{"compound": "Br-covered Si(100)-p(2×1) with all dimers doubly occupied (one Br per dimer Si)", "system": "Al atom (in CH3AlCl; bonded to C and Cl, and to Br of the surface) of reacted AlMe2Cl (split into CH3AlBrCl (with Br from the slab, with no bond to the surface) and CH3 (on Si)), coverage 0.85 per nm²", "method": "r²SCAN+rVV10", "remark": "other products may be lower", "bond length d(Al-C) [Å]": 1.93, "bond length d(Al-Cl) [Å]": 2.11, "aluminum–bromine bond distance to the surface [Å]": 2.26, "z − z(top heavy atom of the adsorbate-free surface) [Å]": 2.6}